Calculated properties

r2SCAN predicts that a C vacancy with added 3 H near the interface of nitrided SiO2 on the polar faces of 4H-SiC (3.8 Å into the 4H-SiC from interface 1, the Si face, (0001), of 4H-SiC against nitrided SiO2) (remark: one site in one model; not checked against measurements) has a passivation reaction energy (negative if exothermic) exchanging atoms with H2 molecules (Fermi level at mid-gap of 4H-SiC) of -0.60 eV. r2SCAN gives an O vacancy plus H close to the interface between monoclinic-phase HfO2(001) and amorphous SiO2 (m-HfO2 side of interface 2, defect-interface separation 0.8 Å) (remark: one site in one model; the defect moves or rebonds away from this site; not checked against measurements) a passivation reaction energy (negative if exothermic) exchanging atoms with H2 molecules (Fermi level at mid-gap of monoclinic HfO2) of 0.01 eV. r2SCAN predicts that an O vacancy with added H near the interface of Al2O3 on In-terminated InAs(001) (0.4 Å into the amorphous Al2O3 from interface 1, the upper cation-terminated (001) face of InAs against Al2O3) (remark: one site in one model; includes a wider rearrangement of the stack; a lower structure may be missing; not checked against measurements) has a passivation reaction energy (negative if exothermic) exchanging atoms with H2 molecules (Fermi level at mid-gap of InAs) of -0.42 eV. HISS gives substitutional N on the Si site with added H near the Si2N2O/Si(001) interface (3.9 Å deep in Si, measured from interface 1) (remark: one site in one model; an unsure charge correction; not checked against measurements) a passivation reaction energy (negative if exothermic) exchanging atoms with H2 molecules (Fermi level at mid-gap of Si) of -2.32 eV. HSE06 gives O on N's site with added H near the interface of Si3N4 on the polar faces of GaN (depth 6.0 Å in the GaN, N-polar (000-1) face against Si3N4, interface 2) (remark: one site in one model; not checked against measurements) a passivation reaction energy (negative if exothermic) exchanging atoms with H2 molecules (Fermi level at mid-gap of GaN) of 0.48 eV. HSE06 gives As on Ga's site with added H near the interface of Al2O3 on As-terminated In0.5Ga0.5As(001) (5.5 Å deep in In0.5Ga0.5As, interface 1, top As-terminated In0.5Ga0.5As(001)/Al2O3 interface) (remark: one site in one model; the passivant doesn't stay bonded at the defect; not checked against measurements) a passivation reaction energy (negative if exothermic) exchanging atoms with H2 molecules (Fermi level at mid-gap of In0.5Ga0.5As) of 0.24 eV. HISS gives a Si dangling bond (backed by three Si) with added H near the interface of HfSiO4 on Si(001) (0.7 Å into the Si from interface 1, the upper (001) face of Si against HfSiO4) (remark: one site in one model; a lower structure may be missing; the same calculation in HSE06 missed its lab check) a passivation reaction energy (negative if exothermic) exchanging atoms with H2 molecules (Fermi level at mid-gap of Si) of -1.22 eV. HISS gives N on O's site with added H near the interface of amorphous SiO2 on amorphous InGaZnO4 (1.1 Å into the amorphous InGaZnO4 from interface 2) (remark: one site in one model; the defect moves or rebonds away from this site; an unsure charge correction; the passivant doesn't stay bonded at the defect; includes a wider rearrangement of the stack; not checked against measurements) a passivation reaction energy (negative if exothermic) exchanging atoms with H2 molecules (Fermi level at mid-gap of amorphous InGaZnO4) of -0.97 eV. r2SCAN predicts that Al-site Ti with added H close to the a-Al2O3/a-InGaZnO4 interface (a-Al2O3 side of interface 1, d = 1.3 Å) (remark: one site in one model; the passivant doesn't stay bonded at the defect; its depth differs with its charge; not checked against measurements) has a passivation reaction energy (negative if exothermic) exchanging atoms with H2 molecules (Fermi level at mid-gap of amorphous InGaZnO4) of -1.33 eV.